{"compound": "oxygen interstitial (O_i) in a-In-Ga-Zn-O with In:Ga:Zn = 1:4:1", "system": "Fermi level at the conduction band minimum, against ½O2", "method": "HSE06 (relaxed in HSE06)", "remark": "a learned potential made the glass; not checked against measurements, and a related check on crystals missed", "standard deviation over sites of the formation energy (charge 0) [eV]": 0.31, "standard deviation over sites of the formation energy (charge -1) [eV]": 0.35, "standard deviation over sites of the formation energy (charge -2) [eV]": 0.45}
{"compound": "inward diffusion of O at the Ir(111) surface", "system": "the most weakly bound atom of an adsorbed layer of 10.3 O atoms/nm² (6 per cell), with the others left on the surface, from its most stable site on the surface to that up to 2.15 Å deep", "method": "RPBE on rescaled rev-vdW-DF2 geometries", "remark": "not checked against measurements; the saddle leads to a state with a displaced host atom", "overall barrier (without zero-point energy) [eV]": 2.22}